Calculated properties

At the LAK on r²SCAN geometries level, a Ga atom (bonded to 4 O at 1.80 to 1.88 Å) (the lower in coupling of 2 such) in a-Ga-Zn-O (cation ratio Ga:Zn = 1:1) (defect-free quenched configuration #7) (remark: such values missed their lab check; a learned potential made the glass) shows a NQCC C_Q for Ga-71 of -19.2 MHz.